Computed values

- Te in No. 152: GW (G0W0@r²SCAN) theoretical direct gap Eg,dir 1.098 eV; vs experiment: band gap 0.34 eV (300 K)
- Zr2Ti2SiGe in Imma: vdW-DF-cx (remark: doubtful: it includes the strain energy of another functional's geometry) formation energy -0.81 eV per atom
- BaCu2Sn in R-3m, on the lattice of BaAu2Sn: r²SCAN+SOC theoretical bandgap 0.00 eV
- ordered HfTa0.5Nb0.5C2 in No. 65: DFT (PBEsol) DOS near EF (about ±0.2 eV) 0.281 states/eV per atom, modulus of rigidity (Hill average) 215.3 GPa, VRH Young's modulus 517.8 GPa, isotropic Poisson ratio (VRH) 0.203, longitudinal sound velocity vl (polycrystalline) 6.875 km/s, shear sound speed (polycrystalline) 4.198 km/s
- CrBr2Cl in P1: rVV10 (remark: doubtful) directionally averaged hole effective mass (harmonic mean) 2.536 m_0
- RbMg3ZnPAs2 in No. 25: PET-OMat-S+D3(BJ) (machine-learned potential) mean atomic volume 23.4 Å3/atom
- Mn2B in No. 140: RPA@r²SCAN formation energy -0.39 eV per atom; vs experiment: formation enthalpy -91.6 kJ/mol (tetragonal, 298 K)
- Au2CuAgIn8 in No. 139: MACE-MPA-0 (machine-learned potential) K0 51 GPa
- In3Al2As5 in R3m: DD-r²SCANH theoretical direct gap Eg,dir 1.141 eV
- ordered Al0.75Ga0.25P0.5As0.25Sb0.25 in No. 25: PET-MAD-S 1.6+D3(BJ) (machine-learned potential) formation energy -0.47 eV per atom
- TaAl in No. 11: HSE06 hybrid DFT DOS near EF (about ±0.2 eV) 0.341 states/eV per atom, Fermi-surface average of vF 5.704 10⁵ m/s
- ordered Mg0.25Hg0.75S0.5Te0.5 in No. 160, +2% equibiaxial strain in (0001), other strain components zero: r2SCAN meta-GGA (remark: without LO-TO splitting) ω_max(Γ) 262 cm⁻¹
- RbScTe2 in No. 194: DFT-LDA formation energy -1.27 eV per atom
- Sn3S in No. 167: MS1 theoretical bandgap 0.00 eV
- Zr3As2O3 in Cmcm: SevenNet-l3i5 (machine-learned potential) formation energy -1.95 eV per atom
- NaAlP2S6 in C2: rVV10 (remark: doubtful) directionally averaged hole effective mass (harmonic mean) 1.400 m_0